Computed values

hexagonal WN (0001)/rhombohedral InF3 (01-12) was studied in r2SCAN+rVV10, where its shortest distance across equals 2.04 Å and its interface dipole equals -0.08 eV.

cubic RuAl (110)/hexagonal BaAgSb (11-20) was studied in r2SCAN+rVV10 (remark: this method failed a lab check: work of separation), where its work of separation equals 2.00 J/m².

Within r2SCAN+rVV10 with HSE06 band edges, WSi2N4 on SbI3 (remark: this method failed a lab check: barrier for holes) is found to have a hole barrier from the lower sheet into the upper of -0.777 eV.

Within DFT-r2SCAN, Ta/diamond (100) is found to have an interface energy of 3.35 J/m².

Re on InAs(110) was studied in DFT-r2SCAN, where its interface energy equals 1.40 J/m².

Within DFT-r2SCAN, crystalline ScWN2 in contact with HfO2, with 4.5 O/nm² at the interface (remark: a learned potential made the glass) is found to have a work function of the parted electrode of 4.953 eV.

Within r2SCAN+rVV10, hexagonal WN (10-10)/cubic SnF3 (100) is found to have a shortest distance across of 2.25 Å and an interface dipole of 0.09 eV.

Within r2SCAN+rVV10, tetragonal WSi2 (001)/cubic BaSnO3 (100) (remark: this method failed a lab check: work of separation) is found to have a work of separation of 2.42 J/m².

Zr2Ni/6H-SiC (000-1) was studied in DFT-r2SCAN, where its interface energy equals 0.26 J/m².

cubic Ta (100)/orthorhombic AlInN2 (010) [wurtzite (10-10)] was studied in r2SCAN+rVV10, where its shortest distance across equals 2.02 Å and its interface dipole equals 0.24 eV.

Within r2SCAN+rVV10 with HSE06 band edges, cubic K2O (110) deposited on rhombohedral MgPSe3 (0001) is found to have a valence offset (film less substrate) of 1.26 eV and a conduction offset (film less substrate) of 1.47 eV.

Within r2SCAN with HSE06 band edges, RuAl/Ge (100) (remark: this method failed its lab check) is found to have an electron barrier of 0.64 eV and a hole barrier of 0.01 eV.

Within DFT-r2SCAN, Na interstitial at the abrupt Si(111)/SiO2 interface (1.95×10¹⁴ cm⁻²) (remark: includes band bending; a lone dopant may differ; an idealized interface; this method failed its lab check) is found to have a potential step from the dopant (rise of SiO2's bands against Si's) of -2.34 eV.

ScGe/InGaP2 (110) was studied in r2SCAN with HSE06 band edges (remark: this method failed its lab check), where its electron barrier equals 0.77 eV and its hole barrier equals 0.97 eV.

cubic LaAlO3 (110) (distorted by relaxation)/cubic Mo (110) was studied in r2SCAN+rVV10 (remark: an idealized interface; this method failed its lab check), where its inverse interface capacitance with frozen ions equals -1.3 m²/F and its added equivalent oxide thickness with frozen ions equals -0.4 Å.

Within r2SCAN+rVV10, a bilayer of SrBi2O4 (remark: this method failed a lab check: normal stiffness) is found to have a normal stiffness of 60.3 GPa/nm.